DFT results

compound	space group	system	functional	remark	result
ZrTi₄Co	P4/mmm	-	DFT-r2SCAN	-	electronic DOS in a window of about ±0.2 eV centered on the Fermi energy 0.946 states/eV per atom; spin polarization around the Fermi energy -3.29 %; highest spin moment of any atom 1.192 μB
PdCu8	I4/mmm	(100) surface, 7.6 Å film	HISS	-	electronic DOS in a window of about ±0.2 eV centered on the Fermi energy 0.238 states/eV per atom
Sc₂Te	-	(100) slab, about 8 Å thick	vdW-DF3-opt1	-	electronic DOS in a window of about ±0.2 eV centered on the Fermi energy 1.351 states/eV per atom
(100)-oriented Lu₂Au₂In surface	P4/mbm	7.7 Å film	rMS-RPBEl	doubtful	electronic DOS in a window of about ±0.2 eV centered on the Fermi energy 0.647 states/eV per atom
(101)-oriented Ta₂NbAl₂ surface	P4/mbm	12.4 Å film	DFT-HSE06	-	electronic DOS in a window of about ±0.2 eV centered on the Fermi energy 0.351 states/eV per atom
(112̄0)-oriented CoNi₃Cu₂ surface	P3m1	6.2 Å film	HISS	-	electronic DOS in a window of about ±0.2 eV centered on the Fermi energy 0.218 states/eV per atom; spin polarization around the Fermi energy -5.34 %; highest spin moment of any atom 2.353 μB
(100)-oriented Au₂Ag surface	Pnma	11.6 Å film	DFT-r2SCAN	-	electronic DOS in a window of about ±0.2 eV centered on the Fermi energy 0.292 states/eV per atom
(110)-oriented Hf₃MnN surface	Cmcm	12.4 Å film	DFT-r2SCAN	doubtful	electronic DOS in a window of about ±0.2 eV centered on the Fermi energy 0.633 states/eV per atom; spin polarization around the Fermi energy -10.40 %; highest spin moment of any atom 3.953 μB
CoTeBr	Pmmn	sheet, 1 layer	DFT (LDA)	-	electronic DOS in a window of about ±0.2 eV centered on the Fermi energy 0.540 states/eV per atom; highest spin moment of any atom 0.000 μB
(110)-oriented InSn₂Te₄ surface	I4̄2d	11.1 Å film	DFT-PBEsol	-	electronic DOS in a window of about ±0.2 eV centered on the Fermi energy 0.169 states/eV per atom
ScFeIrRh	F-43m	(110) surface, 8.7 Å film	DFT-PBEsol	-	electronic DOS in a window of about ±0.2 eV centered on the Fermi energy 0.698 states/eV per atom; spin polarization around the Fermi energy -9.10 %; highest spin moment of any atom 3.111 μB
CoNiCu2	P-6m2	-	DFT-r2SCAN	-	electronic DOS in a window of about ±0.2 eV centered on the Fermi energy 0.580 states/eV per atom; average band velocity magnitude at E_F 4.482 10⁵ m/s; spin polarization around the Fermi energy -40.29 %; highest spin moment of any atom 1.918 μB
Ni4CuSn	C2/m	(110) surface, 13.0 Å film	DFT-PBEsol	-	electronic DOS in a window of about ±0.2 eV centered on the Fermi energy 1.109 states/eV per atom
(101̄0)-oriented YScPd₂Ga₂ surface	P3̄m1	11.4 Å film	WC	-	electronic DOS in a window of about ±0.2 eV centered on the Fermi energy 0.791 states/eV per atom
(112̄0)-oriented Ca₂Ni₃CuSi₂ surface	P3m1	4.0 Å film	DFT-PBEsol	-	electronic DOS in a window of about ±0.2 eV centered on the Fermi energy 0.722 states/eV per atom
PtPd2Te6	R-3	(11-20) surface, 10.5 Å film	DFT (LDA)	-	electronic DOS in a window of about ±0.2 eV centered on the Fermi energy 0.510 states/eV per atom
Mg3Ga	-	(111) film, about 12 Å thick	HISS	doubtful	electronic DOS in a window of about ±0.2 eV centered on the Fermi energy 0.320 states/eV per atom
TaIrRh	P63/mmc	(10-10) surface, 7.6 Å film	DFT-PBEsol	-	electronic DOS in a window of about ±0.2 eV centered on the Fermi energy 0.694 states/eV per atom
(100)-oriented Pd₇CuP₂ surface	I4/mmm	7.8 Å film	BEEF-vdW	-	electronic DOS in a window of about ±0.2 eV centered on the Fermi energy 0.521 states/eV per atom
TaVMo	-	(100) slab, about 8 Å thick (on the ordered crystal's own axes), with Cr for the outermost V	DFT-r2SCAN	doubtful	electronic DOS in a window of about ±0.2 eV centered on the Fermi energy 0.760 states/eV per atom; spin polarization around the Fermi energy 25.75 %; highest spin moment of any atom 2.916 μB
(100)-oriented RaMnSbF surface	P4/nmm	9.0 Å film	DFT-HSE06	not the ground state	electronic DOS in a window of about ±0.2 eV centered on the Fermi energy 0.242 states/eV per atom; spin polarization around the Fermi energy 91.78 %; highest spin moment of any atom 4.094 μB
(101̄0)-oriented MgAu₄CuAl₂ surface	R3̄m	6.4 Å film	DFT-HSE06	doubtful: the cells may differ in a second way, such as a distortion that only some of them made, so their differences needn't come from the stated change	electronic DOS in a window of about ±0.2 eV centered on the Fermi energy 0.252 states/eV per atom
(010)-oriented TaNb₂W₂Si₁₀ surface	Fmmm	8.0 Å film	DFT-r2SCAN	-	electronic DOS in a window of about ±0.2 eV centered on the Fermi energy 0.499 states/eV per atom
La₄AgAl	P4/mmm	-	DFT-HSE06	-	electronic DOS in a window of about ±0.2 eV centered on the Fermi energy 0.956 states/eV per atom